Simulation summary

CuGa6Sb7Te8Cl24 in P-1 | r2SCAN+D4 | formation energy: -0.95 eV/atom
dibromogermane in P-1 | r2SCAN+D4 | volume: 23.5 Å³/atom